First-principles data

According to DFT (PBEsol), the (001) facet of LaNiGe₂ in Cmcm, #63 (8.4 Å film) has a surface energy of 1.25 J/m².
According to DFT-LDA, the (112̄0) facet of InAl₃PAs₃ in P3m1, #156 (4.0 Å film) (remark: doubtful: it includes the strain energy of another functional's geometry) has a surface energy of 0.67 J/m².
According to DFT-LDA, the (11-20) surface of Mo3Ru2Ni in P-6m2 (4.1 Å film) (remark: doubtful: it includes the strain energy of another functional's geometry) has a surface energy of 3.22 J/m².
According to MEAM (force field), the (101̄1) facet of body-centered cubic V (10.2 Å film) has a surface energy of 2.61 J/m². As measured, V (bcc, Im-3m) has a mean surface energy of 2.5 J/m².